{"compound": "W2Mo5C7", "space_group": "P-6m2", "system": "Ta substituting for Mo (site 1 of 3), 6.67% Ta", "method": "r2SCAN+SOC", "density of states within about 0.4 eV of the Fermi level [states/eV per atom]": 0.226}
{"compound": "GaLi2Rh", "space_group": "#216", "system": "neutral Rh-on-Ga antisite (RhGa), 32-atom host supercell", "method": "LDA", "density of states within about 0.4 eV of the Fermi level [states/eV per atom]": 0.398}
{"compound": "Ba2O6RuZr", "space_group": "#225", "method": "r2SCAN", "density of states within about 0.4 eV of the Fermi level [states/eV per atom]": 0.249, "spin polarisation near the Fermi level [%]": -99.53, "largest spin moment on one atom [μB]": 1.267}
{"compound": "Hf2Si", "space_group": "#140", "system": "Fe at the Hf position (FeHf), substitution level 1/16", "method": "r2SCAN+rVV10", "density of states within about 0.4 eV of the Fermi level [states/eV per atom]": 0.472, "spin polarisation near the Fermi level [%]": 12.31, "net spin moment of the cell [μB]": 2.628, "largest spin moment on one atom [μB]": 2.984}
{"compound": "CrMo2N4W", "space_group": "#156", "system": "C at the N position (CN) (site 5 of 8), x_C = 4.17%", "method": "v2-sregTM", "remark": "doubtful: the average over energy may be far from the value at the Fermi level itself, and can even change the other way", "density of states within about 0.4 eV of the Fermi level [states/eV per atom]": 0.467}
{"compound": "NiAs-type NbS", "space_group": "P63/mmc", "system": "N substituting for S, 1 in 18", "method": "HSE06", "density of states within about 0.4 eV of the Fermi level [states/eV per atom]": 0.494}
{"compound": "Pt3B", "space_group": "P6322", "method": "r2SCAN", "density of states within about 0.4 eV of the Fermi level [states/eV per atom]": 0.387}
{"compound": "Fe6Ga6Sc", "space_group": "#12", "system": "Al at the Ga position (AlGa) (site 2 of 3), substitution level 1/12", "method": "HSE06", "density of states within about 0.4 eV of the Fermi level [states/eV per atom]": 0.353, "spin polarisation near the Fermi level [%]": -17.29, "net spin moment of the cell [μB]": 30.35, "largest spin moment on one atom [μB]": 2.904}